Calculated properties

compound; symmetry; method; remark; energy at which direct absorption first reaches 1 per micrometre [eV]; calculated absorption edge offset above E_g [eV]; energy at which direct absorption first reaches 10 per micrometre [eV]; direct-transition absorption coefficient α(589 nm) [per μm]; ideal solar cell efficiency for a 0.5 μm thick absorber with direct absorption only [%]
CsPuF5 (cesium plutonium fluoride); #15; r2SCAN shifted to the HSE06 gap; -; 3.85; 0.09; 7.47; 0.00; 0.2
CsRb2K(TeO3)2; #150; r2SCAN shifted to the HSE06 gap; -; 4.86; 0.21; 4.93; 0.00; 0.0
KTlSO4; #11; r2SCAN shifted to the HSE06 gap; -; 5.93; 0.05; 6.16; 0.00; 0.0
NaAgZrCl6 (sodium silver zirconium chloride); #163; r2SCAN+rVV10 shifted to the HSE06 gap; -; 3.92; 0.06; 3.95; 0.00; 0.1
RbKPu2Cl8 (rubidium potassium plutonium chloride); #10; r2SCAN+rVV10 shifted to the HSE06 gap; -; 5.54; 1.88; 6.20; 0.00; 0.0
Sr2CaTi3O9 (strontium calcium titanium oxide); #123; r2SCAN shifted to the HSE06 gap; -; 3.79; 0.44; 4.11; 0.00; 0.2
Ba2CaWN4 (barium calcium tungsten nitride); #70; r2SCAN shifted to the HSE06 gap; -; 3.08; 0.21; 3.38; 0.00; 4.0
Ca5Te3O14; #64; r2SCAN shifted to the HSE06 gap; -; 4.31; 0.61; 5.46; 0.00; 0.0
TeS7Cl2; Pnma; r2SCAN+rVV10 shifted to the HSE06 gap; -; 3.05; 0.05; 3.28; 0.00; 4.0
Sr2BiV3O11 (strontium bismuth vanadium oxide); #2; r2SCAN shifted to the HSE06 gap; -; 4.08; 0.03; 4.80; 0.00; 0.0
molybdenum difluoride dioxide; #63; r2SCAN+rVV10 shifted to the HSE06 gap; -; 5.56; 1.20; 5.62; 0.00; 0.0
NaFe2(SO3)2(OH)·H2O; #2; r2SCAN+U+rVV10 shifted to the HSE06 gap; -; 4.90; 1.41; 5.96; 0.00; 0.0
stillwellite-type PrGeBO5; #144; r2SCAN shifted to the HSE06 gap; 4f levels left out; 6.62; 0.59; 7.25; 0.00; 0.0
C14H11N3O4; #4; r2SCAN+rVV10 shifted to the HSE06 gap; -; 3.36; 0.33; 4.06; 0.00; 2.0
CdGaBO4; #82; r2SCAN shifted to the HSE06 gap; -; 4.67; 0.39; 5.52; 0.00; 0.0
KAgZnBr4; P21/m; r2SCAN+rVV10 shifted to the HSE06 gap; -; 4.35; 0.35; 5.20; 0.00; 0.0
Y3VO6; Cmc21; r2SCAN+U shifted to the HSE06 gap; -; 3.19; 0.01; 5.27; 0.00; 1.5
BaCaCuF7 (barium calcium copper fluoride); #14; r2SCAN shifted to the HSE06 gap; -; 3.71; 0.09; 4.07; 0.00; 0.4
Sc2(SeO4)3; #14; r2SCAN shifted to the HSE06 gap; -; 6.33; 0.21; 6.72; 0.00; 0.0
RbCmCl4; #2; r2SCAN+rVV10 shifted to the HSE06 gap; -; 6.03; 0.12; 6.15; 0.00; 0.0
CsK2SrCl5 (cesium potassium strontium chloride); #71; r2SCAN+rVV10 shifted to the HSE06 gap; -; 6.16; 0.26; 7.19; 0.00; 0.0
trigonal lithium sodium sulfate; -; r2SCAN shifted to the HSE06 gap; -; 8.81; 1.13; 9.63; 0.00; 0.0
K2P2O5F2; #15; r2SCAN shifted to the HSE06 gap; -; 8.11; 1.01; 9.14; 0.00; 0.0
HfSn(PO4)2; #12; r2SCAN shifted to the HSE06 gap; -; 5.17; 0.05; 5.30; 0.00; 0.0